| compound | system | method | remark | energy of the saddle point relative to the starting site, without zero-point energy [eV] |
|---|---|---|---|---|
| outward B diffusion at the N-terminated (10-11) surface of ε-TaN | 1.2 B atoms/nm², from its most stable site 2.15 to 4.3 Å deep to that up to 2.15 Å deep | r2SCAN+rVV10 on rescaled rev-vdW-DF2 geometries | not checked against measurements; the saddle leads to a state with a displaced host atom; not the effective barrier, as the route passes a lower minimum that would trap the atom | 1.48 |
| F migration toward the interior of rhodium at its stepped (211) surface | the most weakly bound atom of an adsorbed layer of 5.6 F atoms/nm² (4 per cell), with the others left on the surface, from its most stable site up to 2.15 Å deep to that 2.15 to 4.3 Å deep | RPBE on rescaled rev-vdW-DF2 geometries | not checked against measurements; metastable, as a structure with a displaced host atom lies lower; the saddle leads to a state with a displaced host atom; not the effective barrier, as the route passes a lower minimum that would trap the atom | 0.49 |
| migration of the O atom from a deeper site toward the Si-terminated (10-12) surface of TaSi2 | the most weakly bound atom of an adsorbed layer of 9.8 O atoms/nm² (10 per cell), with the others left on the surface, from its most stable site 2.15 to 4.3 Å deep to that up to 2.15 Å deep | r2SCAN+rVV10 on rescaled rev-vdW-DF2 geometries | not checked against measurements; the saddle leads to a state with a displaced host atom; not the effective barrier, as the route passes a lower minimum that would trap the atom | 0.81 |
| near-surface diffusion of F away from the bulk in Co/Si-terminated CoSi(100) | the most weakly bound atom of an adsorbed layer of 5.1 F atoms/nm² (4 per cell), with the others left on the surface, from its most stable site 2.15 to 4.3 Å deep to that up to 2.15 Å deep | BEEF-vdW on rescaled rev-vdW-DF2 geometries | not checked against measurements; metastable, as a structure with a displaced host atom lies lower; the saddle leads to a state with a displaced host atom; not the effective barrier, as the route passes a lower minimum that would trap the atom | 0.50 |
| outward diffusion of O at the TiN(100) surface | the most weakly bound atom of an adsorbed layer of 5.6 O atoms/nm² (4 per cell), with the others left on the surface, from its most stable site 2.15 to 4.3 Å deep to that up to 2.15 Å deep | r2SCAN+rVV10 on rescaled rev-vdW-DF2 geometries | not checked against measurements; metastable, as a structure with a displaced host atom lies over 1 eV lower; the saddle leads to a state with a displaced host atom; not the effective barrier, as the route passes a lower minimum that would trap the atom | 1.59 |
| inward migration of atomic nitrogen at the (10-11) surface of ruthenium | the most weakly bound atom of an adsorbed layer of 4.5 N atoms/nm² (3 per cell), with the others left on the surface, from its most stable site up to 2.15 Å deep to that 2.15 to 4.3 Å deep | BEEF-vdW on rescaled rev-vdW-DF2 geometries | not checked against measurements; not the effective barrier, as the route passes a lower minimum that would trap the atom | 1.83 |
| Cl out-diffusion at the Si-terminated hex-MoSi2(10-11) surface | 1.4 Cl atoms/nm², from its most stable site up to 2.15 Å deep to that on the surface | RPBE on rescaled rev-vdW-DF2 geometries | not checked against measurements; metastable, as a structure with a displaced host atom lies over 1 eV lower; a lower route may have been missed; the saddle leads to a state with a displaced host atom; not the effective barrier, as the route passes a lower minimum that would trap the atom | 0.18 |
| inward diffusion of Cl at the Si-terminated C49-TiSi2(021) surface | axes a < c < b, 1.2 Cl atoms/nm², from its most stable site up to 2.37 Å deep to that 2.37 to 4.73 Å deep | r2SCAN+rVV10 on rescaled rev-vdW-DF2 geometries | not checked against measurements; the real surface would probably be partly covered by its own adatoms; metastable, as a structure with a displaced host atom lies over 1 eV lower; the saddle leads to a state with a displaced host atom; not the effective barrier, as the route passes a lower minimum that would trap the atom | 1.96 |
| migration of the S atom from a deeper site toward the Al-terminated (110) surface of Al3Ti | 1.4 S atoms/nm², from its most stable site 2.15 to 5 Å deep to that on the surface | rev-vdW-DF2 | not checked against measurements; metastable, as a structure with a displaced host atom lies over 1 eV lower; the saddle leads to a state with a displaced host atom; not the effective barrier, as the route passes a lower minimum that would trap the atom | 0.95 |
| inward diffusion of S at the Sc-terminated ScSi(010) surface | axes c < a < b, 1.7 S atoms/nm², from its most stable site up to 2.15 Å deep to that 2.15 to 4.3 Å deep | rev-vdW-DF2 | not checked against measurements; run without spin, though it may be magnetic; metastable, as a structure with a displaced host atom lies over 1 eV lower; a whole plane shifted sideways, so it may depend on the slab's size; a lower route may have been missed; the saddle leads to a state with a displaced host atom; not the effective barrier, as the route passes a lower minimum that would trap the atom | 0.04 |
| inward diffusion of O at the Ni/Si-terminated NiSi(111) surface | axes b < a < c, 1.3 O atoms/nm², from its most stable site up to 2.15 Å deep to that 2.15 to 4.3 Å deep | r2SCAN+rVV10 on rescaled rev-vdW-DF2 geometries | not checked against measurements; a host atom moved far off its site; metastable, as a structure with a displaced host atom lies over 1 eV lower; the saddle leads to a state with a displaced host atom; not the effective barrier, as the route passes a lower minimum that would trap the atom | 0.48 |
| B diffusing outward at the Ir(100) surface | 1.7 B atoms/nm², from its most stable site 2.15 to 4.3 Å deep to that up to 2.15 Å deep | rev-vdW-DF2 | not checked against measurements; the real surface reconstructs, unlike this one; the saddle leads to a state with a displaced host atom; not the effective barrier, as the route passes a lower minimum that would trap the atom | 1.84 |
| inward diffusion of H at the Al-terminated RuAl(100) surface | the most weakly bound atom of an adsorbed layer of 9.8 H atoms/nm² (7 per cell), with the others left on the surface, from its most stable site up to 2.15 Å deep to that 2.15 to 4.3 Å deep | RPBE on rescaled rev-vdW-DF2 geometries | not checked against measurements; not the effective barrier, as the route passes a lower minimum that would trap the atom | 0.19 |